Q: What does HSE06 give for the Va_O–Va_O pair in polar orthorhombic HfO2 (space group Pca21) (charge +1, spin 1/2, on the O site with 3 Hf at a mean 2.10 Å and the O site with 4 Hf at a mean 2.18 Å, about C1 symmetry, nucleus: Hf with 5 O at 2.03 to 2.22 Å, 3.85 Å from the atom with the most spin) (remark: hardly checked against measurements for such a metal; the electron may be partly the host's own; the orbital term is left out, and may be large; the isotropic part lacks core polarization)?
A: The principal component of A(¹⁷⁷Hf) with the smallest absolute value is 19.7 MHz, the ¹⁷⁷Hf A-tensor eigenvalue of intermediate magnitude is 20.7 MHz and the largest-magnitude principal value of the ¹⁷⁷Hf hyperfine tensor is 43.5 MHz.